anatase polymorph of TiO₂, (001) film, +1% epitaxial strain, I41/amd phase, ideal anatase axes, a ≤ b / PBEsol (remark: not checked against measurements) / a 3.807 Å / lattice parameter b 3.807 Å / lattice parameter c 9.413 Å / Vf.u. 34.11 Å³
zinc blende AlN co-doped with 4.17% Mg and 4.17% Hf on the cation sites, zero external stress, random alloy modelled by one Al₄₄Mg₂Hf₂N₄₈ SQS / LDA (remark: not checked against measurements) / lattice constant a 4.378 Å
RP-type layered perovskite Ca₃Ti₂O₇, (001) film at 0% biaxial strain, space group Cmc21, the ideal Ruddlesden-Popper cell's axes a ≤ b / r2SCAN+rVV10 (remark: not checked against measurements) / a 3.824 Å / lattice parameter b 3.824 Å / lattice parameter c 19.352 Å / Vf.u. 141.47 Å³ / average cation–anion–cation bond angle between linked octahedra 156.4 deg
anatase polymorph of TiO₂, (001) film clamped to the lattice of SrRuO3, space group P41212, the ideal anatase cell's axes a ≤ b / r2SCAN+rVV10 (remark: not checked against measurements) / a 3.910 Å / lattice parameter b 3.910 Å / lattice parameter c 9.095 Å / Vf.u. 34.76 Å³